First-principles data

With rev-vdW-DF2, we obtain for the band of the symmetric Si-O stretch of OH bonded to Si (one mode per cell) at the reacting site after the step O-H* + SiMe3Cl → O-SiMe3* + HCl on amorphous SiO2 surface carrying 4.1 × 10¹⁴ OH/cm² (1.5 nm² cell) (remark: not checked against measurements; one small patch, and a learned potential made the glass; the product may have lower forms) an infrared intensity (per cell, field normal to the surface) of 90 km/mol.
Calculations on the band of the Hf-N stretch of NH2 bonded to Hf (one mode per cell) at the reacting site before the step N-Hf(NH2)(NEtMe)2* + NH3 → N-Hf(NH2)2(NEtMe)* + HNEtMe (earlier: Hf(NEtMe)4 binds at N-H and loses NEtMe as HNEtMe, then NH3 replaces the grafted group's NEtMe with NH2, releasing HNEtMe) on (0001) face of beta-Si3N4 carrying 6.0 NH2 sites and 6.0 NH sites per nm² (1.5 nm² cell) with PBEsol (remark: not checked against measurements; less sure, as it couples to atoms that were held; rough, from few k-points) yield an infrared intensity (per cell, summed over both in-plane directions) of 30 km/mol.